| Formula | System | Theory | Remark | Result |
|---|---|---|---|---|
| β-Si3N4(0001) with 6.0 OH and 6.0 NH per nm², carrying the product of O-H* + Mo(C6H6)2 → O-Mo(C6H6)(C6H6·H)* | H2 adsorbed, 1.50 nm² cell | rev-vdW-DF2//r2SCAN+rVV10 | not checked against measurements; the slab has a lower form | energy change on adsorption of the intact molecule (negative if bound) -0.08 eV |
| bare Cu(111) | reaction CoCp(CO)2 → Co(C5H5)(CO)* + CO* (CoCp(CO)2 = dicarbonyl(cyclopentadienyl)cobalt) at a full inhibitor layer of acetylacetone (enol) (bound by Hacac → C5H7O2* + ½ H2; 2.7 per nm²), 1.48 nm² cell | r2SCAN+rVV10 | the inhibitors move aside, over an unknown barrier | q<sub>Bader</sub> of the reacting Co atom at the transition state 0.57 e; q<sub>Bader</sub> of the reacting C atom at the transition state 0.62 e |
| 2×1-reconstructed Ge(100) with both atoms of each dimer terminated by one H apiece | reaction Ge-H* + B2H6 → Ge-B2H5* + H2, surface cell area 1.28 nm² | r2SCAN+rVV10 | other bonds change too | length of the new B-Ge bond in the product 2.06 Å |
| Cu2O(100) with 5.6 bridging OH per nm² (a model of copper's native oxide), carrying the product of O-H* + CoCp2 → O-Co(C5H5)* + CpH | reaction Co(C5H5)* + H2 → CoH* + CpH, surface cell area 1.43 nm² | optB88-vdW//r2SCAN+rVV10 | not checked against measurements; a spin crossing wasn't calculated; the precursor's own reaction is doubtful | E<sub>TS</sub> − E(separated reactants) 0.38 eV |
| non-crystalline SiO<sub>2</sub> with 4.1 surface OH groups per square nanometer | MoO2Cl2 adsorbed on a full inhibitor layer of (dimethylamino)dimethyl(octyl)silane (bound by SiMe2(nOct)(NMe2) + H* → SiC10H23* + C2H7N; 2.8 per nm²), less one molecule per cell,, surface cell area 1.45 nm² | transition-state theory on ωB97M-V//r2SCAN+rVV10 | not checked against measurements; one patch of a glass that a learned potential made; the reference layer relaxed to a lower form; the slab has a lower form; with estimated vibrations | log10 of the molecular desorption rate constant in s⁻¹ at 250 °C 11.7 |
| Ru (0001), bare | tetrakis(dimethylamido)hafnium adsorbed on a full inhibitor layer of benzenethiol (bound by PhSH → C6H5S* + ½ H2; 1.9 per nm²), less one molecule per cell,, surface cell area 1.57 nm² | transition-state theory on rev-vdW-DF2//r2SCAN+rVV10 | not checked against measurements; the inhibitors move aside, over an unknown barrier; with estimated vibrations | activation energy for molecular desorption from the Arrhenius equation at 250 °C 2.23 eV; log10 of the molecular desorption rate constant in s⁻¹ at 150 °C -3.0; log10 of the molecular desorption rate constant in s⁻¹ at 250 °C 2.1; log10 of the molecular desorption rate constant in s⁻¹ at 350 °C 5.5 |
| amorphous HfO2 with 6.7 OH per nm² | reaction HfCl4 → HfCl3* + Cl* at a full inhibitor layer of butyl(dimethylamino)dimethylsilane (bound by SiMe2(nBu)(NMe2) + H* → SiC6H15* + C2H7N; 2.5 per nm²), less one molecule per cell,, 1.19 nm² cell | ωB97M-V//r2SCAN+rVV10 | not checked against measurements; one patch of a glass that a learned potential made | reaction energy with the products still adsorbed, referenced to the separated reactants -1.47 eV |
| a-MoO<sub>3</sub> surface (4.1 OH nm⁻²) representing the native oxide of molybdenum | reaction MoCl5 → MoCl4* + Cl* at a full inhibitor layer of acetic acid (bound by AcOH + OH* → C2H3O2* + H2O; 4.1 per nm²), surface cell area 1.46 nm² | r2SCAN+rVV10 | not checked against measurements; a structure isn't fully relaxed; from a constrained structure, not a true saddle; may be too low, as electrons probably enter the slab's coarsely sampled conduction band; one patch of a glass that a learned potential made; the reference layer relaxed to a lower form; the top may be a constrained point on the way into the layer | E<sub>TS</sub> − E(separated reactants) -0.66 eV; transition-state energy difference between the inhibited and uninhibited surfaces (inhibited − uninhibited, each at its best site) 0.12 eV |